Calculations on an O atom (bonded to 2 Ga and 1 Zn; 2.35 Å from the defect) at an O vacancy with one H 3.3 Å away (charge -1; as H on metal; the missing O was bonded to 2 Ga and 1 Zn; the metals nearest to the vacant site are In at 1.5 Å, Ga at 1.8 Å, Zn at 2.1 Å, In at 3.2 Å and Ga at 3.3 Å) in a-InGaZnO (In:Ga:Zn = 1:2:1) with HSE06 on r²SCAN geometries (remark: such values missed their lab check; a learned potential made the glass; metals trap two of the electrons, and in HSE06 such forms are almost never as stable as charge +1) yield a quadrupole coupling C_Q of ¹⁷O of 5.58 MHz.
Calculations on an O atom (bonded to 3 Ga at 1.86 to 1.96 Å) in Ga2O3 (amorphous) (defect-free, quenched sample 7) with r²SCAN with semicore states (remark: such values missed their lab check; a learned potential made the glass) yield a quadrupole coupling C_Q of ¹⁷O of 5.08 MHz.
Calculations on an O atom (bonded to 2 Ga and 1 Zn; 3.97 Å from the defect) at an O vacancy with one H 2.9 Å away (charge -1; as H on metal; the missing O was bonded to 3 Ga; the metals nearest to the vacant site are Ga at 1.6 Å, Ga at 1.6 Å, Ga at 2.1 Å, Ga at 3.4 Å and Ga at 3.4 Å) in amorphous gallium zinc oxide with an atomic Ga:Zn ratio of 5:1 with r2SCAN (remark: such values missed their lab check; a learned potential made the glass; metals trap two of the electrons) yield a quadrupole coupling C_Q of ¹⁷O of 3.86 MHz and a field-gradient asymmetry η of 0.87.
Calculations on an O atom (bonded to 3 In and 1 Ga at 1.87 to 2.35 Å) in a-InGaZnO (In:Ga:Zn = 3:1:1) (defect-free, quenched sample 7) with r²SCAN with semicore states (remark: such values missed their lab check; a learned potential made the glass) yield a quadrupole coupling C_Q of ¹⁷O of 3.31 MHz.
With r2SCAN, we obtain for an O atom (bonded to 1 In and 2 Ga; 3.35 Å from the defect) at interstitial H (charge +1; as a hydroxyl; nearest metals Ga at 2.3 Å, In at 2.8 Å, Ga at 3.0 Å, Zn at 3.1 Å and Ga at 3.2 Å) in a-InGaZnO (In:Ga:Zn = 1:4:1) (remark: such values missed their lab check; a learned potential made the glass; includes a lasting rearrangement of the glass) a quadrupole coupling C_Q of ¹⁷O of 5.27 MHz and a field-gradient asymmetry η of 0.38.
With HSE06 on r²SCAN geometries, we obtain for an O atom (bonded to 1 In and 2 Ga; 3.31 Å from the defect) at an O vacancy (charge 0; the missing O was bonded to 3 Ga; nearest metals Ga at 1.5 Å, Ga at 1.7 Å, Ga at 1.9 Å, Ga at 3.6 Å and Ga at 3.6 Å) in amorphous indium gallium oxide with an atomic In:Ga ratio of 1:5 (remark: such values missed their lab check; a learned potential made the glass) a quadrupole coupling C_Q of ¹⁷O of 6.14 MHz.
With r2SCAN, we obtain for an O atom (bonded to 2 Ga and 1 Zn; 3.81 Å from the defect) at interstitial H (charge +1; as a hydroxyl; nearest metals Ga at 2.3 Å, Zn at 2.4 Å, Ga at 2.5 Å, Ga at 2.5 Å and Zn at 2.6 Å) in amorphous gallium zinc oxide with an atomic Ga:Zn ratio of 2:1 (remark: such values missed their lab check; a learned potential made the glass) a quadrupole coupling C_Q of ¹⁷O of 5.31 MHz and a field-gradient asymmetry η of 0.70.
With HSE06 on r²SCAN geometries, we obtain for an O atom (bonded to 3 In and 1 Zn; 2.74 Å from the defect) at an O vacancy (charge +2; the missing O was bonded to 1 In and 3 Zn; nearest metals Zn at 1.9 Å, Zn at 2.4 Å, Zn at 2.4 Å, In at 2.6 Å and Zn at 3.1 Å) in amorphous In-Ga-Zn oxide (In:Ga:Zn = 2:1:2) (remark: such values missed their lab check; a learned potential made the glass) a quadrupole coupling C_Q of ¹⁷O of -2.93 MHz.